Computed values

| compound | system | functional | remark | result |
|---|---|---|---|---|
| m-Hf0.5Zr0.5O2 (001) slab in vacuum (P21/c, 6 cation layers) | Hf and Zr in alternate planes, with 3 H2O taken up on each face per 27 Å² cell | one-shot HSE06 on r²SCAN+rVV10 orbitals and geometries | not checked against measurements | energy relative to the bulk monoclinic (P21/c) phase and free H2O at 0 K -63.2 meV per cation; energy of the crystal that it was cut from relative to the bulk monoclinic (P21/c) phase 0.1 meV per cation |
| a free-standing (111) film of 2 cation layers cut from monoclinic (P21/c) HfO2 | with 4 H2O taken up on each face per 49 Å² cell | one-shot HSE06 on r²SCAN+rVV10 orbitals and geometries | not checked against measurements | energy relative to the bulk monoclinic (P21/c) phase and free H2O at 0 K -50.6 meV per cation |
| t-ZrO2 (110) slab in vacuum (P42/nmc, 6 cation layers) | indexed on a 3.6 × 3.6 × 5.2 Å cell, with 4 H2O taken up on each face per 26 Å² cell | LDA on r²SCAN+rVV10 geometries | not checked against measurements | energy relative to the bulk monoclinic (P21/c) phase and free H2O at 0 K -452.7 meV per cation; energy of the crystal that it was cut from relative to the bulk monoclinic (P21/c) phase 54.7 meV per cation |